Calculated properties

BiAsO3 (Cc, No. 9) by r2SCAN+D4 -> frequency of the lowest-lying optic mode at the zone centre 51 1/cm, ω_max(Γ) with LO–TO splitting 749 1/cm, lowest principal static relative permittivity 10.09
U2Cr2C3 (C2/m, No. 12) by DFT-r2SCAN -> frequency of the lowest-lying optic mode at the zone centre 104 1/cm, frequency of the highest optical mode at q = 0 neglecting LO–TO splitting 743 1/cm
Mg4MnTe4S (I-4, No. 82) by r2SCAN+rVV10 -> frequency of the lowest-lying optic mode at the zone centre 62 1/cm
CsCr3O8 (Pnma, No. 62) by r2SCAN+U -> frequency of the lowest-lying optic mode at the zone centre -18 1/cm
InSb2Se2S2Cl (C2/m, No. 12) by r2SCAN+rVV10 -> frequency of the lowest-lying optic mode at the zone centre 40 1/cm, ω_max(Γ) with LO–TO splitting 300 1/cm, mean polar phonon frequency 72 1/cm
NiV2O6 (C2/m) by r2SCAN+U -> frequency of the lowest-lying optic mode at the zone centre 137 1/cm
iron orthovanadate-IV by r2SCAN+U -> frequency of the lowest-lying optic mode at the zone centre 118 1/cm
MnAlNbO5 (P-1, No. 2) by r2SCAN+U -> frequency of the lowest-lying optic mode at the zone centre -57 1/cm
TiV2O6 (Pmn21, No. 31) by r2SCAN+U -> frequency of the lowest-lying optic mode at the zone centre 145 1/cm
Gd5Sc3O12 (P-1, No. 2) by DFT-r2SCAN -> frequency of the lowest-lying optic mode at the zone centre 73 1/cm
ZnIn3AsSe4 (R3m) by r2SCAN+rVV10 -> frequency of the lowest-lying optic mode at the zone centre 39 1/cm, ω_max(Γ) with LO–TO splitting 244 1/cm, max. principal static dielectric constant εs 9.8
La3BeTiS7 (P63, No. 173) by r2SCAN+U -> frequency of the lowest-lying optic mode at the zone centre -180 1/cm
LiNbO3-type FeScO3 (R3c, No. 161) by r2SCAN+U -> frequency of the lowest-lying optic mode at the zone centre 187 1/cm